At the r²SCAN level, the (110) surface plane of CrMo4 in #87 (4.9 Å thin film) shows an electron work function of 4.23 eV.
At the rMS-RPBEl level, the (001) surface plane of rock-salt thorium monocarbide (5.3 Å thin film) shows an electron work function of 2.40 eV.
At the LDA level, the (001) surface plane of rock-salt yttrium monosulfide (16.4 Å thin film) shows an electron work function of 2.67 eV.
According to LDA, ScY5SiSe3S2 in #8 has a density of states within about 0.4 eV of the Fermi energy of 0.401 states/eV per atom.
According to MS-PBEl, a neutral hafnium antisite on the niobium site in NbTa2HfN4 in #156 (cell size N_atoms = 32) has a density of states within about 0.4 eV of the Fermi energy of 0.230 states/eV per atom.
According to PBEsol, Fe2BaB2O7 in #155 (remark: not the ground state) has a maximum atom-resolved spin moment of 3.681 μ_B.
According to r²SCAN, substitutional lead on the antimony site in SnPt5Sb in #123 (1 of 4 replaced) has a density of states within about 0.4 eV of the Fermi energy of 0.333 states/eV per atom.
According to OFR2, a neutral silicon vacancy (next to 2 Hf, 4 Pt and 2 Si) in Pt4MoHfSi6 in #6 (24 atoms per supercell, pure elements as reference) (remark: doubtful: it includes the strain energy of another functional's geometry) has a defect formation energy of 2.09 eV.
According to PBEsol, Pt substituting for In in YInO3 in P63cm (1 in 6) has a net spin magnetic moment per cell of 1 μ_B and a maximum atom-resolved spin moment of 0.399 μ_B.
At the PBEsol level, the (010) surface plane of Ca5S4Se in #12 (4.0 Å thin film) shows an electron affinity (EA) of 2.11 eV.
At the OFR2 level, substitutional silver on the silicon site in C40 chromium disilicide in #180 (1 of 18 replaced) (remark: doubtful: it includes the strain energy of another functional's geometry) shows a substitution energy of 2.69 eV.
At the HSE06 level, chalcopyrite cadmium silicon phosphide shows a calculated bandgap of 2.01 eV. Experimentally, it has a band gap of 2.2 eV (chalcopyrite, 0 K).
According to PET-OMat-S (machine-learned potential), InMg3Sr8Ba4 in #107 has a volume per atom of 48.3 Å³ per atom.
According to r2SCAN+SOC, substitutional zirconium on the lanthanum site in Al6Zn3La2 in #157 (1 of 6 replaced) (remark: doubtful: it includes the strain energy of another functional's geometry) has a substitution energy of 1.38 eV.
According to HSEsol, a neutral molybdenum vacancy in CoMoGe4 in #26 (cell size N_atoms = 24) has a density of states within about 0.4 eV of the Fermi energy of 0.296 states/eV per atom.
At the r²SCAN level, a (100) film of TiNiSi2 (about 11 Å thick (on the ordered crystal's own axes), with Ta for the outermost Ti) shows an electron work function of 4.65 eV.
At the LDA level, SrCuCl4 in I4/mcm (remark: doubtful: it includes the strain energy of another functional's geometry) shows an E_form of -1.65 eV/atom.
According to HSE06, Al3AgTi2 in #156 has a density of states within about 0.4 eV of the Fermi energy of 0.454 states/eV per atom.
According to r²SCAN, substitutional nickel on the rhodium site in RhInF6 in #148 (1 of 4 replaced) has a cell length a of 5.045 angstrom, a c of 14.14 angstrom, an average distance from the dopant site to its 6 nearest neighbors of 1.961 angstrom and a relative variation of the volume per atom of -0.248 %.
At the r2SCAN+rVV10 level, substitutional phosphorus on the oxygen site (site 4 of 4) in ZnK2Si2O6 in #20 (1 of 24 replaced) shows a calculated maximum bandgap in the neighbourhood of the Fermi energy of 2.005 eV and a calculated HOMO-LUMO energy gap ΔEHL of 1.231 eV.
At the optB88-vdW level, a neutral native aluminum interstitial in AlIn3P2Sb2 in #42 (32 atoms per supercell, pure elements as reference) (remark: doubtful: it includes the strain energy of another functional's geometry) shows a defect formation energy of 1.89 eV.
At the SG4 level, MoRhP in Pnma shows a density of states within about 0.4 eV of the Fermi energy of 0.482 states/eV per atom.
According to HSE06, Ir8In in I4/mmm has a calculated bandgap of 0.00 eV.
According to r2SCAN+rVV10, Bi2SrS4 in #166 has a calculated maximum bandgap in the neighbourhood of the Fermi energy of 1.402 eV and a calculated HOMO-LUMO energy gap ΔEHL of 1.402 eV.